We ran r2SCAN with HSE06 band edges on Nb on Mo's site in La3Mo4O16F (P-1) (site 2i at 0.31 0.09 0.01) (remark: further charges may be stable) and found that its emission width at 300 K (electron capture at charge 0) is 0.72 eV. When Tm replacing Au in K₂AuP (Cmcm) (at the chemical potential limit most favorable to the defect) is calculated with r2SCAN+rVV10 with HSE06 band edges, the formation energy with Fermi level in mid gap is 2.61 eV. When a (110)-oriented La₃GaO₆ surface (Cmc2₁) (O termination above La, O and Ga, from the bulk band edges) is calculated with HSE06, the electron affinity is 0.23 eV. When a (110)-oriented AgInSeS surface (Cc) (Ag termination above Se, from the bulk band edges) is calculated with HSE06, the ionization energy is 6.10 eV. When diffusion of interstitial C in ordered Hf₀.₅Zr₀.₅O₂ (Pc) (ordered ferroelectric, q=-2) is calculated with r²SCAN, the migration barrier (along [1 0 0]) is 1.27 eV, the upper bound on the migration barrier (within the (0 1 0) plane) is 1.49 eV and the upper bound on the migration barrier (in all three dimensions) is 2.17 eV. We ran HSE06 on a (101)-oriented AgCd₂AlTe₄ surface (I-42m) (a half layer of Ag termination above Te, from the bulk band edges) and found that its ionization energy is 5.67 eV. When La and Sb on each other's sites in LaSb2 (Cmce) (charge: 0) is calculated with r2SCAN+rVV10, the energy to exchange two nearby atoms is 2.55 eV. When the (100) surface of Cu(OH)F (P21/c) (ending in H over F) is calculated with r2SCAN+rVV10, the surface energy is 0.49 J/m2.